Computed values

Formula, Space group, Case, Functional, Volume per atom [A^3/atom]
Fe2GaN3, "Imm2, orthorhombic", -, SevenNet-0 (machine-learned potential), 10.4
Sc5AlN6, Cm, -, GGA-PBEsol, 12.7
Mg4NaSc, "F-43m, cubic", -2.4% uniaxial strain along [111], SevenNet-0 (machine-learned potential), 25.3
MoN2Ru, "R-3m, rhombohedral", -, PET-OMat-S (machine-learned potential), 9.8